Nb$_2$Fe$_3$Co in R$\bar{3}$m | DFT-r2SCAN (remark: doubtful) | atomic volume: 13.6 Å^3/atom